First-principles data

When LuP2RbS6 (space group P-1) is calculated with DFT-r2SCAN, the density of states effective mass for electrons is 3.0 m_e, the effective density of states in the conduction band at 300 K is 1.3e+20 cm^-3, the energy separation to the next conduction band is 0.15 eV, the mh is 2.2 m_e, the hole density-of-states effective mass is 3.8 m_e and the effective density of states for holes at T = 300 K is 1.8e+20 cm^-3.

We ran DFT-r2SCAN on Ga2Ru (space group Fddd) and found that its density of states effective mass for electrons is 3.7 m_e, its effective density of states in the conduction band at 300 K is 1.8e+20 cm^-3, its energy separation to the next conduction band is 0.24 eV, its mh is 0.21 m_e, its hole density-of-states effective mass is 0.21 m_e and its effective density of states for holes at T = 300 K is 2.5e+18 cm^-3.

We ran DFT-r2SCAN on MgO6RhSr2 (space group I4/m) and found that its density of states effective mass for electrons is 1.2 m_e, its effective density of states in the conduction band at 300 K is 3.4e+19 cm^-3, its energy offset of the next same-spin conduction band is 0.51 eV, its mh is 4.0 m_e, its hole density-of-states effective mass is 7.2 m_e and its effective density of states for holes at T = 300 K is 4.8e+20 cm^-3.

When Na3PaPu3Te8 (space group R-3m) is calculated with r²SCAN+rVV10, the density of states effective mass for electrons is 17 m_e, the effective density of states in the conduction band at 300 K is 1.8e+21 cm^-3, the energy offset of the next same-spin conduction band is 0.00 eV, the hole density-of-states effective mass is 13 m_e, the effective density of states for holes at T = 300 K is 1.1e+21 cm^-3 and the E(VB) − E(VB−1) in the spin channel of the valence-band maximum is 0.55 eV.

When C26H32Cl2N4NiO2 (space group P-1) is calculated with r²SCAN+rVV10, the density of states effective mass for electrons is 6.8 m_e, the effective density of states in the conduction band at 300 K is 4.4e+20 cm^-3, the energy offset of the next same-spin conduction band is 0.38 eV, the exchange splitting between the conduction band minima of the two spin channels is 0.85 eV, the mh is 2.7 m_e and the hole density-of-states effective mass is 2.8 m_e.

When Br6Cl2PbSr3 (space group C2/m) is calculated with r²SCAN+rVV10, the density of states effective mass for electrons is 1.3 m_e, the effective density of states in the conduction band at 300 K is 3.6e+19 cm^-3, the energy separation to the next conduction band is 0.40 eV, the mh is 2.2 m_e, the hole density-of-states effective mass is 2.7 m_e and the effective density of states for holes at T = 300 K is 1.1e+20 cm^-3.

We ran r²SCAN+rVV10 on C10H20F2N2O2Si2 (space group P21/c) and found that its density of states effective mass for electrons is 8.0 m_e, its effective density of states in the conduction band at 300 K is 5.6e+20 cm^-3, its energy separation to the next conduction band is 0.00 eV, its mh is 5.3 m_e, its hole density-of-states effective mass is 6.7 m_e and its effective density of states for holes at T = 300 K is 4.4e+20 cm^-3.

When Br4H2PrTb (space group P-6m2) is calculated with r²SCAN+rVV10, the density of states effective mass for electrons is 7.0 m_e, the effective density of states in the conduction band at 300 K is 4.6e+20 cm^-3, the energy separation to the next conduction band is 0.00 eV, the mh is 2.5 m_e, the hole density-of-states effective mass is 2.5 m_e and the effective density of states for holes at T = 300 K is 1e+20 cm^-3.